crystal	space group	case	method	remark	result
PdNiIn$_{2}$Sn$_{4}$	P$\bar{3}$m1	-	vdW-DF-C09	-	formation energy -0.16 eV/atom
CdZnSe2	P3m1	-	GGA-PBEsol	-	B$_{0}$ 57 GPa
Zr$_{2}$InN$_{2}$	I4/mmm	under 2 GPa pressure	GGA-PBEsol	-	wavenumber of the lowest-lying optical phonon at the Brillouin zone centre (negative if imaginary) 101.8 cm⁻¹
Cs$_{2}$AuAlI$_{6}$	P4/mmm	-	PET-OMAD-S (machine-learned potential)	-	formation energy -0.97 eV/atom
PbBi	C2/m	[100] axis strained uniaxially by -0.5%	GGA-PBEsol	-	DOS within ~0.2 eV of E$_{F}$ 0.544 states/eV per atom
CaH$_{2}$ (calcium dihydride)	Fm$\bar{3}$m	under 4.5 GPa pressure	AM05	without LO-TO splitting	highest-frequency Γ mode without LO–TO splitting 996 cm⁻¹
Heusler MnCo$_{2}$Ga	-	-	PET-OMat-S (machine-learned potential)	-	B$_{0}$ 199 GPa
MnSnS3	R3m	-	LDA	-	DOS within ~0.2 eV of E$_{F}$ 0.466 states/eV per atom; spin polarization around the Fermi energy -68.51 %; maximum site-projected spin moment 2.705 Bohr magnetons